We ran transition-state theory on rev-vdW-DF2//r2SCAN+rVV10 on the reaction MoO2Cl2 → MoO2Cl* + Cl* at a full inhibitor layer of butanal (bound by butanal → C4H7O* + ½ H2; 5.6 per nm²) on bare TiN(100) surface (at a gas pressure of 10 Pa, in a 1.78 nm² simulation cell) (remark: not checked against measurements; from a constrained structure, not a true saddle; its electronic state is in doubt; the product can fall back, so it assumes a further step that takes 1 s; the top may be a constrained point on the way into the layer; with estimated vibrations) and found that its log10(net TOF / s⁻¹) at 250 °C, without competing reactions is -9.7, its log10(net TOF / s⁻¹) at 400 °C, without competing reactions is -10.7 and its log10(net TOF / s⁻¹) at 550 °C, without competing reactions is -11.3. We ran transition-state theory on rev-vdW-DF2//r2SCAN+rVV10 on the reaction O-H* + HfCl4 → O-HfCl3* + HCl at a full inhibitor layer of butanethiol (bound by BuSH + OH* → C4H9S* + H2O; 2.7 per nm²) on a-TiO2 with a surface OH coverage of 4.1 per nm² (at a gas pressure of 10 Pa, in a 1.46 nm² simulation cell) (remark: not checked against measurements; an unconfirmed saddle; one patch of a glass that a learned potential made; with estimated vibrations) and found that its log10(net TOF / s⁻¹) at 150 °C, without competing reactions is 1.2, its log10(net TOF / s⁻¹) at 250 °C, without competing reactions is 3.7 and its log10(net TOF / s⁻¹) at 350 °C, without competing reactions is 4.0. When the reaction O-H* + Hf(NMe2)4 → O-Hf(NMe2)3* + HNMe2 (Hf(NMe2)4 = tetrakis(dimethylamido)hafnium) at a full inhibitor layer of (dimethylamino)trimethylsilane (bound by SiMe3(NMe2) + H* → SiC3H9* + C2H7N; 3.4 per nm²) on a-InGaZnO4 with a surface OH coverage of 6.9 per nm² (at a gas pressure of 10 Pa, in a 1.16 nm² simulation cell) is calculated with transition-state theory on optB88-vdW//r2SCAN+rVV10 (remark: not checked against measurements; a surface atom is drawn up, over an unknown barrier; an unconfirmed saddle; one patch of a glass that a learned potential made; the slab has a lower form; with estimated vibrations), the log10(net TOF / s⁻¹) at 150 °C, without competing reactions is -26.8, the log10(net TOF / s⁻¹) at 250 °C, without competing reactions is -22.8 and the log10(net TOF / s⁻¹) at 350 °C, without competing reactions is -20.0. When the reaction O-[C3H9Si]* + Hf(NEtMe)4 → O-Hf(NEtMe)3* + [C3H9Si]NEtMe (Hf(NEtMe)4 = tetrakis(ethylmethylamido)hafnium) at a full inhibitor layer of (dimethylamino)trimethylsilane (bound by SiMe3(NMe2) + H* → SiC3H9* + C2H7N; 2.5 per nm²), less one molecule per cell, on a-HfO2 with a surface OH coverage of 6.7 per nm² (at a gas pressure of 10 Pa, in a 1.19 nm² simulation cell) is calculated with transition-state theory on r2SCAN+rVV10 (remark: not checked against measurements; crowded by its periodic images; one patch of a glass that a learned potential made; other bonds change too; with estimated vibrations), the log10(net TOF / s⁻¹) at 150 °C, without competing reactions is -11.0, the log10(net TOF / s⁻¹) at 250 °C, without competing reactions is -10.6 and the log10(net TOF / s⁻¹) at 350 °C, without competing reactions is -10.2. We ran transition-state theory on rev-vdW-DF2//r2SCAN+rVV10 on the reaction [C7H18NSi]* + Hf(NMe2)4 → NMe2* + [C7H18NSi]Hf(NMe2)3* (Hf(NMe2)4 = tetrakis(dimethylamido)hafnium) at a full inhibitor layer of (diethylamino)trimethylsilane (bound by SiMe3(NEt2) → SiC7H18N* + ½ H2; 2.0 per nm²) on bare W(110) (1.48 nm² cell, gas at 10 Pa) (remark: not checked against measurements; an unconfirmed saddle; its electronic state is in doubt; the product can fall back, so it assumes a further step that takes 1 s; with estimated vibrations) and found that its log10(net TOF / s⁻¹) at 150 °C, without competing reactions is -27.6, its log10(net TOF / s⁻¹) at 250 °C, without competing reactions is -23.7 and its log10(net TOF / s⁻¹) at 350 °C, without competing reactions is -21.9. When the reaction O-[C3H9Si]* + MoCl5 → O-MoCl4* + [C3H9Si]Cl at a full inhibitor layer of (dimethylamino)trimethylsilane (bound by SiMe3(NMe2) + H* → SiC3H9* + C2H7N; 3.9 per nm²), less one molecule per cell, on a-Ta2O5 with a surface OH coverage of 4.7 per nm² (at a gas pressure of 10 Pa, in a 1.27 nm² simulation cell) is calculated with transition-state theory on HSE06-D3(BJ)//r2SCAN+rVV10 (remark: not checked against measurements; one patch of a glass that a learned potential made; the slab has a lower form; with estimated vibrations), the log10(net TOF / s⁻¹) at 250 °C, without competing reactions is -20.7, the log10(net TOF / s⁻¹) at 400 °C, without competing reactions is -16.1 and the log10(net TOF / s⁻¹) at 550 °C, without competing reactions is -13.1. We ran transition-state theory on HSE06-D3(BJ)//r2SCAN+rVV10 on the reaction Ru(tmm)(CO)3 → Ru(tmm)(CO)2* + CO (Ru(tmm)(CO)3 = tricarbonyl(trimethylenemethane)ruthenium) at a full inhibitor layer of benzoic acid (bound by PhCOOH + NH2* → C7H5O2* + NH3; 4.3 per nm²), less one molecule per cell, on NH2/NH-terminated amorphous Si3N4 (4.3 NH2/nm², 4.3 NH/nm²) (at a gas pressure of 10 Pa, in a 1.16 nm² simulation cell) (remark: not checked against measurements; a higher saddle may lie on the way; from a constrained structure, not a true saddle; its edge-sharing tetrahedra may be unusually reactive; one patch of a glass that a learned potential made; the slab has a lower form; with estimated vibrations) and found that its log10(net TOF / s⁻¹) at 150 °C, without competing reactions is -33.7, its log10(net TOF / s⁻¹) at 250 °C, without competing reactions is -27.3 and its log10(net TOF / s⁻¹) at 350 °C, without competing reactions is -23.0. We ran transition-state theory on ωB97M-V//r2SCAN+rVV10 on the reaction MoOF4 → MoOF3* + F* at a full inhibitor layer of (dimethylamino)trimethylsilane (bound by SiMe3(NMe2) + H* → SiC3H9* + C2H7N; 2.8 per nm²), less one molecule per cell, on a-SiO2 with a surface OH coverage of 4.1 per nm² (at a gas pressure of 10 Pa, in a 1.45 nm² simulation cell) (remark: not checked against measurements; an unconfirmed saddle; one patch of a glass that a learned potential made; the product can fall back, so it assumes a further step that takes 1 s; the slab has a lower form; with estimated vibrations) and found that its log10(net TOF / s⁻¹) at 250 °C, without competing reactions is -6.3, its log10(net TOF / s⁻¹) at 400 °C, without competing reactions is -8.1 and its log10(net TOF / s⁻¹) at 550 °C, without competing reactions is -9.1. When the reaction RuO3(OH)* + H2 → RuHO3* + H2O on hydroxylated monoclinic ZrO2(-111), with 4.5 bridging OH per nm², carrying the product of O-H* + RuO4 → O-RuO3(OH)* (at a gas pressure of 10 Pa, in a 1.33 nm² simulation cell) is calculated with transition-state theory on HSE06-D3(BJ)//r2SCAN+rVV10 (remark: not checked against measurements; with estimated vibrations), the log10(net TOF / s⁻¹) at 150 °C, without competing reactions is -8.7, the log10(net TOF / s⁻¹) at 250 °C, without competing reactions is -6.5, the log10(net TOF / s⁻¹) at 350 °C, without competing reactions is -5.0 and the log10(net TOF / s⁻¹) at 450 °C, without competing reactions is -3.9. We ran transition-state theory on optB88-vdW//r2SCAN+rVV10 on the reaction HfCp(NMe2)3 → C11H22HfN3* + H* (by C-H scission; HfCp(NMe2)3 = (cyclopentadienyl)tris(dimethylamido)hafnium) at a full inhibitor layer of 1-octanethiol (bound by OctSH → C8H17S* + ½ H2; 6.1 per nm²), less one molecule per cell, on bare Cu(111) (1.48 nm² cell, gas at 10 Pa) (remark: not checked against measurements; a lower path may exist; a surface atom is drawn up, over an unknown barrier; from a constrained structure, not a true saddle; the final products' energy is unknown; with estimated vibrations) and found that its log10(net TOF / s⁻¹) at 150 °C, without competing reactions is -57.6, its log10(net TOF / s⁻¹) at 250 °C, without competing reactions is -47.1 and its log10(net TOF / s⁻¹) at 350 °C, without competing reactions is -39.9. When the reaction AlMe3 → AlMe2* + Me* (AlMe3 = trimethylaluminium) at a full inhibitor layer of acetic acid (bound by AcOH + OH* → C2H3O2* + H2O; 5.4 per nm²), less one molecule per cell, on a-Al2O3 with a surface OH coverage of 7.2 per nm² (at a gas pressure of 10 Pa, in a 1.11 nm² simulation cell) is calculated with transition-state theory on HSE06-D3(BJ)//r2SCAN+rVV10 (remark: not checked against measurements; from a constrained structure, not a true saddle; one patch of a glass that a learned potential made; other bonds change too; the product can fall back, so it assumes a further step that takes 1 s; the reference layer relaxed to a lower form; the slab has a lower form; with estimated vibrations), the log10(net TOF / s⁻¹) at 150 °C, without competing reactions is -20.9, the log10(net TOF / s⁻¹) at 250 °C, without competing reactions is -18.0 and the log10(net TOF / s⁻¹) at 350 °C, without competing reactions is -17.6. We ran transition-state theory on rev-vdW-DF2//r2SCAN+rVV10 on the reaction O-H* + SiMe3(NMe2) → O-SiMe3* + HNMe2 (SiMe3(NMe2) = (dimethylamino)trimethylsilane) on hydroxylated rutile SnO2(110), with 4.7 terminal OH and 4.7 bridging OH per nm² (at a gas pressure of 10 Pa, in a 1.29 nm² simulation cell) (remark: this method missed its lab check on sticking probabilities; a lower path may exist; a lower, reacted state exists; sensitive to the slab's thickness) and found that its log10(net TOF / s⁻¹) at 150 °C, without competing reactions is -4.8, its log10(net TOF / s⁻¹) at 250 °C, without competing reactions is -4.4, its log10(net TOF / s⁻¹) at 350 °C, without competing reactions is -4.0 and its log10(net TOF / s⁻¹) at 450 °C, without competing reactions is -3.8. When the reaction Si(OH)(OtBu)3 → Si(OH)(OtBu)2* + OtBu* (Si(OH)(OtBu)3 = tris(tert-butoxy)(hydroxy)silane) on pristine Mo(110) (at a gas pressure of 10 Pa, in a 1.12 nm² simulation cell) is calculated with transition-state theory on rev-vdW-DF2//r2SCAN+rVV10 (remark: this method missed its lab check on sticking probabilities; crowded by its periodic images; the adsorbed molecule has a nearly broken bond; with estimated vibrations), the log10(net TOF / s⁻¹) at 150 °C, without competing reactions is 4.2, the log10(net TOF / s⁻¹) at 250 °C, without competing reactions is 4.2, the log10(net TOF / s⁻¹) at 350 °C, without competing reactions is 4.1 and the log10(net TOF / s⁻¹) at 450 °C, without competing reactions is 3.6. When the reaction Ru(dmbd)(CO)3 → C9H9O3Ru* + H* (by C-H scission; Ru(dmbd)(CO)3 = tricarbonyl(2,3-dimethylbutadiene)ruthenium) at a full inhibitor layer of (dimethylamino)trimethylsilane (bound by SiMe3(NMe2) → SiC5H14N* + ½ H2; 1.9 per nm²) on pristine Ru(0001) (at a gas pressure of 10 Pa, in a 1.57 nm² simulation cell) is calculated with transition-state theory on optB88-vdW//r2SCAN+rVV10 (remark: not checked against measurements; assumes that the H is carried off; the inhibitors move aside, over an unknown barrier; with estimated vibrations), the log10(net TOF / s⁻¹) at 150 °C, without competing reactions is -10.5, the log10(net TOF / s⁻¹) at 250 °C, without competing reactions is -9.1 and the log10(net TOF / s⁻¹) at 350 °C, without competing reactions is -8.0. We ran transition-state theory on rev-vdW-DF2//r2SCAN+rVV10 on the reaction Ru(EtCp)2 → C14H17Ru* + H* (by C-H scission; Ru(EtCp)2 = bis(ethylcyclopentadienyl)ruthenium) at a full inhibitor layer of aniline (bound by aniline + OH* → C6H6N* + H2O; 3.6 per nm²) on OH-covered wurtzite CoO(0001) (5.7 bridging OH/nm²) as a model for the native oxide on Co (at a gas pressure of 10 Pa, in a 1.40 nm² simulation cell) (remark: not checked against measurements; an unconfirmed saddle; other bonds change too; the product can fall back, so it assumes a further step that takes 1 s; this method nearly closes the oxide's gap; with estimated vibrations) and found that its log10(net TOF / s⁻¹) at 150 °C, without competing reactions is -19.8, its log10(net TOF / s⁻¹) at 250 °C, without competing reactions is -18.8 and its log10(net TOF / s⁻¹) at 350 °C, without competing reactions is -18.0.